cesium plutonyl chloride (C2/m, No. 12), (001) surface, 17.7 Å film / vdW-DF2 / highest spin moment of any atom 2.181 μ_B